DFT results

formula; space group; case; theory; grain-interior phonon thermal conductivity parallel to a at 100 nm grain size [W m-1 K-1]; lattice contribution to the thermal conductivity along b within one grain of size 100 nm [W m-1 K-1]; grain-interior phonon thermal conductivity parallel to c at 100 nm grain size [W m-1 K-1]
Cu2BeSiSe4; I-42m; calculated at 600 K; r²SCAN; 2.5; 2.5; 1.8